Simulation summary

Q: What does r2SCAN give for Cu3Sn (Pmmn) (D0a structure, axes b < c < a, in tension along [100], other stresses relaxed)?
A: The lateral strain ε_lat normal to the plane containing the load axis and [010] at 10.6% longitudinal tensile strain is -4.8 %, the lateral strain ε_lat normal to the plane containing the load axis and [010] at 11.2% longitudinal tensile strain is -5.5 % and the lateral strain ε_lat normal to the plane containing the load axis and [010] at 12.5% longitudinal tensile strain is -6.7 %.

Task: estimate the r2SCAN result for SiO2 (P41212) (α-cristobalite structure, in tension along [110], other stresses relaxed) (remark: the structure may change to another form before the highest stress; past the first instability in r2SCAN).
Answer: lateral strain ε_lat normal to the plane containing the load axis and [001] at 15% longitudinal tensile strain 1.5 %, lateral strain ε_lat normal to the plane containing the load axis and [001] at 15.3% longitudinal tensile strain 1.5 %, lateral strain ε_lat normal to the plane containing the load axis and [001] at 15.6% longitudinal tensile strain 1.3 %, lateral strain ε_lat normal to the plane containing the load axis and [001] at 16.2% longitudinal tensile strain 1.0 %, lateral strain ε_lat normal to the plane containing the load axis and [001] at 17.5% longitudinal tensile strain 0.6 % and lateral strain ε_lat normal to the plane containing the load axis and [001] at 20% longitudinal tensile strain -0.1 %

Task: estimate the r2SCAN result for CuI (F-43m) (in tension along [100], other stresses relaxed).
Answer: lateral strain in the [010] direction at 1% elongation -0.4 %, lateral strain in the [010] direction at 2.5% elongation -1.0 %, lateral strain in the [010] direction at 5% elongation -1.9 %, lateral strain in the [010] direction at 7.5% elongation -2.8 %, lateral strain in the [010] direction at 10% elongation -3.6 % and lateral strain in the [010] direction at 12.5% elongation -4.4 %

Task: estimate the r2SCAN result for Ag (Fm-3m) (in tension along [100], other stresses relaxed).
Answer: lateral strain in the [010] direction at 1% elongation -0.4 %, lateral strain in the [010] direction at 2.5% elongation -1.0 %, lateral strain in the [010] direction at 5% elongation -1.9 %, lateral strain in the [010] direction at 7.5% elongation -2.7 % and lateral strain in the [010] direction at 10% elongation -3.3 %

Task: estimate the r2SCAN result for NiAl (Pm-3m) (under a constant hydrostatic pressure of 8 GPa, in tension along [100], other stresses relaxed, stress and strain counted from the hydrostatic state) (remark: past the first instability in r2SCAN).
Answer: lateral strain ε_lat normal to the plane containing the load axis and [010] at 37.5% longitudinal tensile strain -10.7 %

Q: What does r2SCAN give for TaAl3 (I4/mmm) (D022 structure, under a constant hydrostatic pressure of 4 GPa, in tension along [001], other stresses relaxed, stress and strain counted from the hydrostatic state)?
A: The lateral strain in the [100] direction at 15% elongation is -1.5 %.

Q: What does r2SCAN give for HfC (Fm-3m) (in tension along [100], other stresses relaxed) (remark: past the first instability in r2SCAN)?
A: The lateral strain in the [010] direction at 10% elongation is -1.4 %, the lateral strain in the [010] direction at 12.5% elongation is -1.7 %, the lateral strain in the [010] direction at 15% elongation is -2.0 %, the lateral strain in the [010] direction at 17.5% elongation is -2.2 %, the lateral strain in the [010] direction at 20% elongation is -2.4 % and the lateral strain in the [010] direction at 22.5% elongation is -2.5 %.

Task: estimate the r2SCAN result for PtAl2 (Fm-3m) (fluorite-type structure, under a constant hydrostatic pressure of 8 GPa, in tension along [100], other stresses relaxed, stress and strain counted from the hydrostatic state) (remark: past the first instability in r2SCAN).
Answer: lateral strain ε_lat normal to the plane containing the load axis and [010] at 40% longitudinal tensile strain -11.8 %, lateral strain ε_lat normal to the plane containing the load axis and [010] at 42.5% longitudinal tensile strain -12.2 %, lateral strain ε_lat normal to the plane containing the load axis and [010] at 45% longitudinal tensile strain -12.6 %, lateral strain ε_lat normal to the plane containing the load axis and [010] at 47.5% longitudinal tensile strain -12.9 %, lateral strain ε_lat normal to the plane containing the load axis and [010] at 50% longitudinal tensile strain -13.3 % and lateral strain ε_lat normal to the plane containing the load axis and [010] at 52.5% longitudinal tensile strain -13.6 %

Task: estimate the r2SCAN result for a periodically ordered alloy containing 1 Ga_Cu per 16 Cu lattice sites in Cu (Fm-3m) (neutral Cu15Ga cell of symmetry Im-3m, in tension along [110], other stresses relaxed).
Answer: lateral strain in the [001] direction at 8.1% elongation -8.1 %, lateral strain in the [001] direction at 8.8% elongation -8.9 % and lateral strain in the [001] direction at 10% elongation -10.6 %

Q: What does r2SCAN give for a periodically ordered alloy containing 1 B_Ga per 8 Ga lattice sites in GaN (P6_3mc) (wurtzite structure, neutral Ga7BN8 cell of symmetry P3m1, in tension along [0001], other stresses relaxed)?
A: The lateral strain ε_lat normal to the plane containing the load axis and [2-1-10] at 8.4% longitudinal tensile strain is -1.2 %, the lateral strain ε_lat normal to the plane containing the load axis and [2-1-10] at 8.8% longitudinal tensile strain is -1.2 % and the lateral strain ε_lat normal to the plane containing the load axis and [2-1-10] at 10% longitudinal tensile strain is -1.3 %.

Q: What does r2SCAN give for CdSe (P6_3mc) (wurtzite structure, in tension along [0001], other stresses relaxed)?
A: The lateral strain ε_lat normal to the plane containing the load axis and [2-1-10] at 15% longitudinal tensile strain is -3.4 %, the lateral strain ε_lat normal to the plane containing the load axis and [2-1-10] at 16.5% longitudinal tensile strain is -3.3 %, the lateral strain ε_lat normal to the plane containing the load axis and [2-1-10] at 17.5% longitudinal tensile strain is -3.3 %, the lateral strain ε_lat normal to the plane containing the load axis and [2-1-10] at 18.1% longitudinal tensile strain is -3.1 %, the lateral strain ε_lat normal to the plane containing the load axis and [2-1-10] at 18.8% longitudinal tensile strain is -3.0 % and the lateral strain ε_lat normal to the plane containing the load axis and [2-1-10] at 20% longitudinal tensile strain is -2.6 %.

Task: estimate the r2SCAN result for RhSi (P2_13) (B20 structure, in tension along [110], other stresses relaxed).
Answer: lateral strain ε_lat normal to the plane containing the load axis and [001] at 1% longitudinal tensile strain -0.3 %, lateral strain ε_lat normal to the plane containing the load axis and [001] at 2.5% longitudinal tensile strain -0.6 %, lateral strain ε_lat normal to the plane containing the load axis and [001] at 5% longitudinal tensile strain -1.2 %, lateral strain ε_lat normal to the plane containing the load axis and [001] at 7.5% longitudinal tensile strain -1.7 %, lateral strain ε_lat normal to the plane containing the load axis and [001] at 10% longitudinal tensile strain -2.3 % and lateral strain ε_lat normal to the plane containing the load axis and [001] at 10.8% longitudinal tensile strain -2.5 %

Q: What does r2SCAN give for ZrN (Fm-3m) (under a constant hydrostatic tension of 2 GPa, in tension along [111], other stresses relaxed, stress and strain counted from the hydrostatic state)?
A: The lateral strain in the [1-10] direction at 1% elongation is -0.3 %, the lateral strain in the [1-10] direction at 2.5% elongation is -0.7 %, the lateral strain in the [1-10] direction at 5% elongation is -1.3 %, the lateral strain in the [1-10] direction at 7.5% elongation is -1.9 %, the lateral strain in the [1-10] direction at 10% elongation is -2.3 % and the lateral strain in the [1-10] direction at 12.5% elongation is -2.8 %.

Q: What does r2SCAN give for a periodically ordered alloy containing 1 Si_Ti per 8 Ti lattice sites in TiN (Fm-3m) (neutral Ti7SiN8 cell of symmetry Fm-3m, in tension along [100], other stresses relaxed)?
A: The lateral strain in the [010] direction at 1% elongation is -0.2 %, the lateral strain in the [010] direction at 2.5% elongation is -0.4 %, the lateral strain in the [010] direction at 5% elongation is -0.8 %, the lateral strain in the [010] direction at 7.5% elongation is -1.2 %, the lateral strain in the [010] direction at 10% elongation is -1.5 % and the lateral strain in the [010] direction at 12.5% elongation is -1.8 %.

Task: estimate the r2SCAN result for InAs (F-43m) (under a constant hydrostatic pressure of 4 GPa, in tension along [100], other stresses relaxed, stress and strain counted from the hydrostatic state).
Answer: lateral strain ε_lat normal to the plane containing the load axis and [010] at 1% longitudinal tensile strain -0.4 %, lateral strain ε_lat normal to the plane containing the load axis and [010] at 2.5% longitudinal tensile strain -1.0 %, lateral strain ε_lat normal to the plane containing the load axis and [010] at 5% longitudinal tensile strain -1.9 %, lateral strain ε_lat normal to the plane containing the load axis and [010] at 7.5% longitudinal tensile strain -2.7 %, lateral strain ε_lat normal to the plane containing the load axis and [010] at 10% longitudinal tensile strain -3.5 % and lateral strain ε_lat normal to the plane containing the load axis and [010] at 12.5% longitudinal tensile strain -4.2 %

Task: estimate the r2SCAN result for TaN (P-62m) (ε-phase structure, in tension along [10-10], other stresses relaxed).
Answer: lateral strain in the [-12-10] direction at 15% elongation -5.6 %, lateral strain in the [-12-10] direction at 17.5% elongation -6.8 %, lateral strain in the [-12-10] direction at 20% elongation -8.3 %, lateral strain in the [-12-10] direction at 22.5% elongation -10.2 % and lateral strain in the [-12-10] direction at 25% elongation -14.1 %

Q: What does r2SCAN give for Rh2Si (Pnma) (Co2Si-type structure, axes b < a < c, in tension along [010], other stresses relaxed)?
A: The lateral strain ε_lat normal to the plane containing the load axis and [100] at 1% longitudinal tensile strain is -0.2 %, the lateral strain ε_lat normal to the plane containing the load axis and [100] at 2.5% longitudinal tensile strain is -0.6 %, the lateral strain ε_lat normal to the plane containing the load axis and [100] at 5% longitudinal tensile strain is -1.3 %, the lateral strain ε_lat normal to the plane containing the load axis and [100] at 7.5% longitudinal tensile strain is -2.0 % and the lateral strain ε_lat normal to the plane containing the load axis and [100] at 10% longitudinal tensile strain is -2.8 %.

Task: estimate the r2SCAN result for TiB2 (P6/mmm) (AlB2-type structure, in tension along [0001], other stresses relaxed) (remark: past the first instability in r2SCAN).
Answer: lateral strain ε_lat normal to the plane containing the load axis and [2-1-10] at 27.5% longitudinal tensile strain -1.9 %, lateral strain ε_lat normal to the plane containing the load axis and [2-1-10] at 30% longitudinal tensile strain -2.0 %, lateral strain ε_lat normal to the plane containing the load axis and [2-1-10] at 32.5% longitudinal tensile strain -2.1 %, lateral strain ε_lat normal to the plane containing the load axis and [2-1-10] at 35% longitudinal tensile strain -2.2 %, lateral strain ε_lat normal to the plane containing the load axis and [2-1-10] at 37.5% longitudinal tensile strain -2.4 % and lateral strain ε_lat normal to the plane containing the load axis and [2-1-10] at 40% longitudinal tensile strain -2.5 %